First-principles data

amorphous HfO₂ film surface with an areal OH density of 6.7/nm², reaction Ru(EtCp)2 → Ru(EtCp)* + EtCp* (Ru(EtCp)2 = bis(ethylcyclopentadienyl)ruthenium), cell footprint 1.19 nm²; r2SCAN+rVV10 (remark: this method missed its lab check on barriers; one patch of a glass that a learned potential made; the saddle may be that of another motion); ΔE‡ relative to the separated reactants: 1.72 eV
amorphous Si₃N₄ film surface with NH₂ and NH site densities of 4.3 and 4.3 nm⁻², respectively, reaction [C2H4S2]H* + MoCl5 → [C2H4S2]MoCl4* + HCl at a full inhibitor layer of 1,2-ethanedithiol (bound by ethanedithiol + NH2* → C2H5S2* + NH3; 3.4 per nm²), less one molecule per cell,, cell footprint 1.16 nm²; optB88-vdW//r2SCAN+rVV10 (remark: not checked against measurements; its edge-sharing tetrahedra may be unusually reactive; one patch of a glass that a learned potential made; the reference layer relaxed to a lower form; the slab has a lower form); ΔE‡ relative to the separated reactants: -0.73 eV; E_a from the adsorbed state: 0.69 eV; adsorbed-product state energy with respect to the isolated reactants: -1.23 eV; reaction energy including product desorption, relative to the separated reactants: -0.93 eV
clean (110) surface of tungsten, reaction [C5H14NSi]* + AlCl3 → Cl* + [C5H14NSi]AlCl2* at a full inhibitor layer of (dimethylamino)trimethylsilane (bound by SiMe3(NMe2) → SiC5H14N* + ½ H2; 2.0 per nm²), cell footprint 1.48 nm²; rev-vdW-DF2//r2SCAN+rVV10 (remark: not checked against measurements; a higher saddle may lie on the way; from a constrained structure, not a true saddle); ΔE‡ relative to the separated reactants: 0.46 eV; E_a from the adsorbed state: 1.72 eV
amorphous SiO₂ film surface with an areal OH density of 4.1/nm², reaction O-H* + RuO4 → O-RuO3(OH)* at a full inhibitor layer of 1,2,4-triazole (bound by triazole + OH* → C2H2N3* + H2O; 3.4 per nm²), less one molecule per cell,, cell footprint 1.45 nm²; optB88-vdW//r2SCAN+rVV10 (remark: not checked against measurements; one patch of a glass that a learned potential made; the slab has a lower form); ΔE‡ relative to the separated reactants: 0.74 eV; E_a from the adsorbed state: 1.32 eV; increase in TS energy caused by the inhibitor, relative to the uninhibited surface, each at its best site: 0.21 eV; adsorbed-product state energy with respect to the isolated reactants: 0.64 eV